1. NaBiO3 (space group R3c), started as Cc: PBEsol ΔE relative to R-3c -7.22 meV/atom
2. ferroelectric lithium niobate (space group R3c, rhombohedral): PBEsol (remark: doubtful: it includes the strain energy of another functional's geometry) ΔE relative to R-3c -23.60 meV/atom
3. orthorhombic YAlO₃ (yttrium orthoaluminate) (space group Imma, orthorhombic): AM05 (remark: doubtful: it includes the strain energy of another functional's geometry) ΔE relative to R-3c -2.24 meV/atom